Computed values

Q: What does r2SCAN give for Cs1 Na2 O4 Ta1 (space group P3_121)?
A: The density is 4.79 g/cm^3, the energy above the lowest-energy combination of other phases is 48 meV per atom and the crystal binding energy relative to isolated atoms is 5.21 eV/atom.

Task: estimate the r2SCAN+rVV10 result for Cl2 Pb1 (space group Fm-3m).
Answer: density 5.48 g/cm^3, energy above the lowest-energy combination of other phases 34 meV per atom and crystal binding energy relative to isolated atoms 3.34 eV/atom
Measurements on Cl2 Pb1 (Pnma) find a density of 5.85 g/cm³ (293 K) and a cohesive energy of 191.2 kcal/mol, or 2.764 eV per atom.

Task: estimate the r2SCAN result for monoclinic Y2O3 (space group C2/m).
Answer: density 5.45 g/cm^3, energy above the lowest-energy combination of other phases 34 meV per atom and crystal binding energy relative to isolated atoms 7.19 eV/atom
Measurements on it find a density of 5.43 g/cm³ (monoclinic). Measurements on Y2O3 (Ia-3) find a cohesive energy of 7.257 eV per atom (heats of formation).

Q: What does r2SCAN give for Nb13 Pt3 (space group Fm-3)?
A: The density is 10.60 g/cm^3, the energy above the lowest-energy combination of other phases is -28 meV per atom, the crystal binding energy relative to isolated atoms is 6.66 eV/atom and the N(EF) is 0.80 per eV per atom.

Q: What does r2SCAN+rVV10 give for Ar1 As2 (space group P6_3/mmc)?
A: The density is 3.54 g/cm^3, the energy above the lowest-energy combination of other phases is 25 meV per atom and the crystal binding energy relative to isolated atoms is 2.05 eV/atom.

Q: What does r2SCAN give for B4 Mo1 Ti2 (space group Imm2)?
A: The density is 5.86 g/cm^3, the energy above the lowest-energy combination of other phases is 13 meV per atom, the crystal binding energy relative to isolated atoms is 6.62 eV/atom and the N(EF) is 0.09 per eV per atom.

Q: What does r2SCAN give for B10 Mg3 Rh2 (space group Cmmm)?
A: The density is 4.49 g/cm^3, the crystal binding energy relative to isolated atoms is 5.38 eV/atom and the N(EF) is 0.051 per eV per atom.

Task: estimate the r2SCAN result for tetradymite-type Sb2Te2S.
Answer: density 5.65 g/cm^3, energy above the lowest-energy combination of other phases 4 meV per atom and crystal binding energy relative to isolated atoms 2.70 eV/atom

Task: estimate the r2SCAN result for Cs1 O2 Sb1 (space group C2/c).
Answer: density 4.94 g/cm^3, energy above the lowest-energy combination of other phases -59 meV per atom and crystal binding energy relative to isolated atoms 3.84 eV/atom

Task: estimate the r2SCAN result for Sc1 Sn4 (space group Cmcm).
Answer: density 6.79 g/cm^3, crystal binding energy relative to isolated atoms 3.63 eV/atom and N(EF) 0.542 per eV per atom

Task: estimate the r2SCAN result for H2 Li1 O4 P1 (space group Pna2_1).
Answer: density 2.12 g/cm^3, energy above the lowest-energy combination of other phases -17 meV per atom and crystal binding energy relative to isolated atoms 4.58 eV/atom
In experiments on H2 Li1 O4 P1 (Pna21), the density is 2.03 g/cm³.

Q: What does PBE give for N1 O3 Pa2 (space group P-4m2)?
A: The density is 10.81 g/cm^3, the energy above the lowest-energy combination of other phases is -100 meV per atom, the crystal binding energy relative to isolated atoms is 7.92 eV/atom and the N(EF) is 0.69 per eV per atom.